compound & functional & remark & result \\
\hline
R-3m KPrS2(10-14) on P42/mnm GeO2(100) & r2SCAN+rVV10 & - & separation work 0.815 J m-2; d$_{min}$ (film–substrate) 2.35 angstrom; interfacial dipole shift -2.69 eV \\
CuGaS$_{2}$(103) covered by CuBSe$_{2}$(103) & r2SCAN+rVV10 & - & separation work 1.71 J m-2; d$_{min}$ (film–substrate) 1.93 angstrom; interfacial dipole shift -0.469 eV \\
LaSe(100) covered by Rh(100) & r2SCAN+rVV10 & - & separation work 3.01 J m-2; d$_{min}$ (film–substrate) 2.56 angstrom; work function difference (Rh minus LaSe) 2.92 eV \\
HoS(100) covered by NiSi$_{2}$(110) & r2SCAN+rVV10 & - & separation work 2.01 J m-2; d$_{min}$ (film–substrate) 2.73 angstrom; work function difference (NiSi$_{2}$ minus HoS) 2.22 eV \\
Fm-3m HfN(100) on P21 HfZrO4(001) [ferroelectric hafnia (100)] & r2SCAN+rVV10 & this method failed a lab check: work of separation & separation work 2.24 J m-2 \\
LuMg(111) covered by CoSn(0001) & r2SCAN+rVV10 & - & separation work 3.72 J m-2; d$_{min}$ (film–substrate) 2.67 angstrom; work function difference (CoSn minus LuMg) 1.66 eV \\
ZrB$_{2}$(11$\bar{2}$0) covered by hexagonal C(0001) & r2SCAN+rVV10 & - & separation work 0.650 J m-2; d$_{min}$ (film–substrate) 2.71 angstrom; work function difference (C minus ZrB$_{2}$) 0.233 eV \\
hexagonal BN(0001) covered by Cs$_{2}$PbCl$_{6}$(111) & r2SCAN+rVV10 & - & separation work 0.269 J m-2; d$_{min}$ (film–substrate) 3.36 angstrom; interfacial dipole shift 0.119 eV \\
MgCl$_{2}$(0001) covered by Ta(110) & r2SCAN+rVV10 & this method failed a lab check: work of separation & separation work 0.247 J m-2 \\
P63/mmc Tm(10-10) on P4/nmm PrOI(001) & r2SCAN+rVV10 & this method failed a lab check: work of separation & separation work 0.383 J m-2 \\
hexagonal Si$_{3}$N$_{4}$(10$\bar{1}$0) covered by Ti(0001) & r2SCAN+rVV10 & this method failed a lab check: work of separation & separation work 4.41 J m-2 \\
cubic GeTe(100) covered by LaP(100), coincidence cell 2 & r2SCAN+rVV10 & - & separation work 0.753 J m-2; d$_{min}$ (film–substrate) 2.46 angstrom; interfacial dipole shift -0.961 eV \\
ScF$_{3}$(110) covered by Ar(110), coincidence cell 2 & r2SCAN+rVV10 & - & separation work 0.0563 J m-2; d$_{min}$ (film–substrate) 3.29 angstrom; interfacial dipole shift 0.0168 eV \\
Fm-3m Pd(111) on Fd-3m Bi2Ru2O7(111) & r2SCAN+rVV10 & - & separation work 2.09 J m-2; d$_{min}$ (film–substrate) 2.09 angstrom; work function difference (Pd minus Bi$_{2}$Ru$_{2}$O$_{7}$) 1.63 eV \\
body-centered cubic W(110) covered by Pt$_{3}$Si(10$\bar{1}$) & r2SCAN+rVV10 & - & separation work 4.51 J m-2; d$_{min}$ (film–substrate) 2.58 angstrom; work function difference (Pt$_{3}$Si minus W) 0.161 eV \\
Cr$_{3}$Si(110) covered by ZrW$_{2}$(110) & r2SCAN+rVV10 & - & separation work 5.55 J m-2; d$_{min}$ (film–substrate) 2.22 angstrom; work function difference (ZrW$_{2}$ minus Cr$_{3}$Si) -0.496 eV \\